First-principles data

Compound	Space group	Theory	Theoretical gap of the bands other than 4f, in the Hubbard-I limit [eV]
europium oxybromide	P4/nmm	PBEsol	4.3